Simulation summary

Calculations on SrZnC2O6 in #118 with r2SCAN meta-GGA yield a high-frequency dielectric constant ε∞ (r2SCAN) of 2.57.